First-principles data

## F diffusion along the Σ3 (110) twist grain boundary in bcc W
PBEsol results
remark: the same calculation in r2SCAN missed its lab check
segregation energy relative to the most stable site in bulk W (negative = favourable): -0.97 eV